Computed values

wz-Ga0.75Sc0.25N with a cation-site In concentration of 16.7%, zero pressure, one Ga28Sc12In8N48 SQS / LDA (remark: not checked against measurements) / longitudinal sound speed along c at open circuit 6.87 km/s
wurtzite Al0.75Sc0.25N with Mg on 18.8% of the cation sites and compensating vacancies on 6.25% of the N sites, stress-free, one quasi-random Al27Sc12Mg9N45 cell / HSE06 / longitudinal sound speed along c at open circuit 7.43 km/s
(Ca, Hf)-codoped w-AlN with Ca on 8.33% and Hf on 8.33% of cation sites, (0001) film, -3% biaxial strain, one Al40Ca4Hf4N48 SQS / r²SCAN+rVV10 (remark: not checked against measurements) / longitudinal sound speed along c at open circuit 9.45 km/s
wz-AlN with a cation-site Sc concentration of 33.3%, (0001) film, -1% biaxial strain, one Al32Sc16N48 SQS / r²SCAN+rVV10 (remark: not checked against measurements) / longitudinal sound speed along c at open circuit 9.04 km/s
wz-GaN with a cation-site La concentration of 33.3%, (0001) film, +1% biaxial strain, one Ga32La16N48 SQS / LDA (remark: not checked against measurements) / longitudinal sound speed along c at open circuit 5.61 km/s
(Mg, Hf)-codoped w-AlN with Mg on 16.7% and Hf on 16.7% of cation sites, (0001) film, +3% biaxial strain, one Al32Mg8Hf8N48 SQS / r2SCAN (remark: not checked against measurements) / longitudinal sound speed along c at open circuit 7.27 km/s
wz-GaN with a cation-site Gd concentration of 16.7%, (0001) film, -1% biaxial strain, one Ga40Gd8N48 SQS / PBEsol (remark: not checked against measurements) / longitudinal sound speed along c at open circuit 6.65 km/s
wz-ZnO with a cation-site Mg concentration of 8.33%, zero pressure, one Zn44Mg4O48 SQS / LDA (remark: not checked against measurements) / longitudinal sound speed along c at open circuit 6.65 km/s
Ca-substituted wurtzite GaN, 12.5% on cation sites, with 4.17% of N sites vacant to compensate, zero pressure, one Ga42Ca6N46 SQS / r²SCAN+rVV10 (remark: not checked against measurements; the gap is narrow, which makes responses unsure) / longitudinal sound speed along c at open circuit 7.28 km/s
(Mg, Ti)-codoped w-GaN with Mg on 16.7% and Ti on 16.7% of cation sites, zero pressure, one Ga32Mg8Ti8N48 SQS / PBEsol (remark: not checked against measurements) / longitudinal sound speed along c at open circuit 7.45 km/s
(Mg, Zr)-codoped w-AlN with Mg on 8.33% and Zr on 8.33% of cation sites, (0001) film, +3% biaxial strain, one Al40Mg4Zr4N48 SQS / r²SCAN+rVV10 (remark: not checked against measurements) / longitudinal sound speed along c at open circuit 9.16 km/s
wurtzite AlN with In on 8.33% of the cation sites and Y on 8.33% of the cation sites, stress-free, one quasi-random Al40In4Y4N48 cell / HSE06 / longitudinal sound speed along c at open circuit 9.43 km/s
wurtzite ZnO with Ca on 33.3% of the cation sites, stress-free, one quasi-random Zn32Ca16O48 cell / PBEsol (remark: not checked against measurements) / longitudinal sound speed along c at open circuit 5.73 km/s
wz-ZnO with a cation-site Ca concentration of 8.33%, zero pressure, one Zn44Ca4O48 SQS / LDA (remark: not checked against measurements) / longitudinal sound speed along c at open circuit 6.31 km/s
(Na, Ga)-codoped w-ZnO with Na on 25% and Ga on 25% of cation sites, zero pressure, one Zn24Na12Ga12O48 SQS / HSE06 (remark: not checked against measurements) / longitudinal sound speed along c at open circuit 5.95 km/s
(Sr, Ti)-codoped w-AlN with Sr on 25% and Ti on 25% of cation sites, zero pressure, one Al24Sr12Ti12N48 SQS / HSE06 / longitudinal sound speed along c at open circuit 7.35 km/s